DFT results

When the reaction SiH2I2* → SiH2I* + I* on Si-terminated NiSi2(111) precovered with 8.7 Cl per nm² (1.15 nm² cell) is calculated with rev-vdW-DF2 (remark: the barrier may be too high, as the path starts above the reactants' lowest state; the surface itself rearranges; the layer rearranges into a higher form than its reference, and a lower one may exist), the I-Si bond length in the transition state (breaking bond) is 2.77 Å, the modulus of the imaginary harmonic frequency of the transition structure on a rigid slab is 34 cm⁻¹, the net Bader charge of the adsorbate at the transition state is -0.04 e and the ZPVE correction to the forward barrier height is -0.02 eV.

We ran rev-vdW-DF2 on the reaction SiH2I2* → SiH2I* + I* on Si-terminated IrSi(011) (axes b < a < c) precovered with 4.4 PF3 per nm² (in-plane cell area 1.57 nm²) and found that its I-Si bond length in the transition state (breaking bond) is 2.64 Å, its modulus of the imaginary harmonic frequency of the transition structure on a rigid slab is 99 cm⁻¹, its net Bader charge of the adsorbate at the transition state is 0.04 e and its ZPVE correction to the forward barrier height is -0.02 eV.

When the reaction SiH2I2* → SiH2I* + I* on Si-terminated NbSi2(10-12) precovered with 7.8 CH3O per nm² (1.53 nm² cell) is calculated with rev-vdW-DF2 (remark: the saddle has no imaginary mode on a rigid slab; the surface itself rearranges; the layer rearranges into a higher form than its reference, and a lower one may exist), the I-Si bond length in the transition state (breaking bond) is 2.70 Å, the net Bader charge of the adsorbate at the transition state is -0.68 e and the ZPVE correction to the forward barrier height is 0.00 eV.